With r²SCAN, we obtain for a Zn atom (neighbours O at 1.93, 2.00 and 2.04 Å; H at 1.69 Å; nearest metal Zn at 2.83 Å; 1.64 Å from the defect) at an O vacancy holding one H (charge +1; as H on metal; the missing O was bonded to 1 In, 1 Ga and 2 Zn; nearest metals Zn at 1.6 Å, In at 2.2 Å, Zn at 2.6 Å, Ga at 3.1 Å and In at 3.4 Å) in InGaZnO₄ quenched into the amorphous state at 270 K ps⁻¹ (remark: not checked against measurements; a learned potential made the glass; includes a lasting rearrangement of the glass; without the cell's charged background, about 0.2 eV higher per unit of positive charge; with the core hole its sign may differ) a Zn 1s binding energy shift without final-state effects, relative to the Zn average in the defect-free film of 0.40 eV and an initial-state Zn 1s core-level binding energy shift relative to the same atom in the defect-free structure of 0.36 eV.